DFT results

Rb2SrV4O12 (space group P4/mmm) by r2SCAN+rVV10 => density 3.21 g/cm³, energy above competing phases 25 meV/atom, cohesive energy 5.72 eV/atom
TlYCa (space group P6_3/mmc, hexagonal) by r²SCAN => shear modulus 26.1 GPa, Young's modulus 66 GPa
PdNa2H4 (space group I4/mmm, tetragonal) by r²SCAN => density 2.87 g/cm³, energy above competing phases -20 meV/atom, cohesive energy 2.54 eV/atom
LiNi4O4F (space group C2/m) by r2SCAN+U => energy of formation -1.56 eV/atom
CaRbAs (space group F-43m, cubic) by HSE => calculated least direct gap 2.57 eV
CuAcBa2Se4 (space group Cmc2_1, orthorhombic) by r2SCAN+rVV10 => energy of formation -1.96 eV/atom
Mg2SrBr6 (space group R-3, rhombohedral) by HSE06+D3 => calculated least direct gap 5.42 eV, density 3.98 g/cm³, energy above competing phases 48 meV/atom
Mn2OCN2 (space group P-6m2, hexagonal) by r²SCAN => largest atomic moment 4.09 μB, magnetisation 0.00 T, lead of parallel spins over the best other order -171.4 meV per magnetic atom